First-principles data

Ta2VC3 in P-3m1, #164 / PET-OMAD-S (machine-learned potential) / volume 10.2 Å³/atom
Cd4Hg2S4TeSe in P1, #1, +1.5% biaxial strain in the (001) plane / Stillinger-Weber (force field) / volume 27.3 Å³/atom
4H-tin disulfide, at 4.5 GPa / r2SCAN+rVV10 / volume 20.8 Å³/atom
ZnSiN2 (zinc silicon nitride) in R3m, #160, -0.5% biaxial strain in the (10-10) plane / r2SCAN+D3(BJ) / volume 10.3 Å³/atom